Computed values

Formula; Case; Theory; Remark; Result
gaseous LaBr; name: lanthanum monobromide; ωB97M-V//ωB97X-D3(BJ); "not checked against measurements; a ground state's spin is unsure; spin-contaminated"; "adiabatic ionization potential 5.62 eV; vertical first electron affinity 0.85 eV; adiabatic electron affinity E_ea 0.94 eV"
gaseous FeF2; name: iron difluoride; ωB97X-D3(BJ); -; "distance from central Fe to ligand F 1.761 angstrom; bond angle ∠(F–Fe–F) 180 degrees"
low-density a-InGaZnO4 (ρ = 4.75 g/cm³); "Ga atom (neighbours O at 1.83, 1.85 and 1.92 Å; H at 1.61 Å; nearest metal In at 2.90 Å; 1.61 Å from the defect) at interstitial H (charge -1; as H on metal; nearest metals Ga at 1.6 Å, In at 2.2 Å, Zn at 3.5 Å, Zn at 3.8 Å and In at 4.0 Å)"; r2SCAN meta-GGA; "not checked against measurements; a learned potential made the glass; usually not the lowest form at this charge; without the cell's charged background, about 0.2 eV higher per unit of positive charge; with the core hole its sign may differ"; "initial-state Ga 1s core-level binding energy shift relative to the Ga average in the defect-free film 0.12 eV; initial-state ΔBE(Ga 1s) vs. the same atom without the defect -0.23 eV"
CH3CH(CH3)NCH2 adsorbate on a Ni/Si-terminated NiSi(010) slab (bulk axes b < a < c); -; detailed balance with unit sticking on rev-vdW-DF2; this method missed its lab check on binding energies; "log10(k_d/s⁻¹) for desorption at 200 °C -7.7; log10(k_d/s⁻¹) for desorption at 300 °C -3.2; log10(k_d/s⁻¹) for desorption at 400 °C -0.1"